First-principles data

When Ba6Mg23 (space group Fm-3m) is calculated with r2SCAN, the fraction of the positive contribution to thermal expansion canceled by modes with negative Grüneisen parameters at 300 K (r2SCAN) is 0.00 %, the r2SCAN full-QHA average linear CTE at 300 K is 22.7 ×10⁻⁶ K⁻¹ and the estimated high-temperature thermal pressure coefficient (r2SCAN) is 1.60 MPa/K.

When tetragonal MgCd4Te5 (space group #82) (element: Te) is calculated with r2SCAN+rVV10, harmonic, the RMS displacement of Te along one axis at 298 K (r2SCAN+rVV10) is 0.14 Å.

When rhombohedral Na2Sb4O11(10-11) surface (space group #167) is calculated with r2SCAN (remark: may be polar), the surface formation energy is 1.38 J/m^2.

When the (10-12) surface of Sr3(BO3)As (space group P63/mmc) is calculated with r2SCAN+rVV10, the surface formation energy is 1.01 J/m^2.

We ran r2SCAN+rVV10 on Sc4TeS2 (space group Cmcm) and found that its shear modulus is 36 GPa and its Young's modulus is 96 GPa.

We ran r2SCAN on tetragonal Sr2Cu6As5 (space group #139) and found that its ΔH_f is -0.47 eV/atom.

We ran PBEsol on Ba8In2Ga (space group P-1) and found that its shear modulus is 8 GPa and its Young's modulus is 20 GPa.

When orthorhombic Ba2SmInSe5 (space group #36) is calculated with r2SCAN+rVV10, the maximum directional lattice thermal conductivity at 300 K from the Boltzmann transport equation with r2SCAN is 2.97 W/(m K).

We ran HSE06 on tetragonal Zn5TeSe4 (space group #119) and found that its calculated smallest valence-to-conduction band separation at the same k-point is 2.07 eV.

When cubic Ca6ZrO8 (space group #225) is calculated with Boltzmann equation in r2SCAN, the coherence fraction κ_C/(κ_P + κ_C) at 300 K from r2SCAN BTE calculations is 5.59 %, the ratio of maximum to minimum directional lattice thermal conductivity at 300 K from the Boltzmann transport equation with the r2SCAN functional is 1.00, the smallest principal value of the lattice thermal conductivity tensor at 300 K calculated with the r²SCAN functional is 7.44 W/(m K), the mean relative phonon linewidth at 300 K (BTE, r2SCAN) is 1.91 % and the isotropic average of the lattice thermal conductivity tensor at 300 K (Boltzmann transport, r2SCAN meta-GGA) is 7.44 W/(m K).

When tetragonal LaRhAl6 (space group #123) is calculated with anisotropic Eliashberg theory in r2SCAN, the anisotropic Eliashberg T_c (r2SCAN, with any spin-orbit correction) is 0.0 K.

We ran HSEsol on Ca2Cd2TeSe3 (space group C2) and found that its static dielectric constant κ is 7.6.